Computed values

DFT (PBEsol) run on Nb4SiC2Sb (space group P-6m2) finished: electronic density of states near the Fermi level (within about 0.2 eV) = 0.513 states/eV per atom, G_Hill = 93.16 GPa, isotropic Young's modulus in the Voigt–Reuss–Hill (VRH) scheme = 242.5 GPa, elastic stiffness constant C11 = 292.3 GPa, elastic stiffness constant C12 = 134.4 GPa, elastic stiffness constant C13 = 171.1 GPa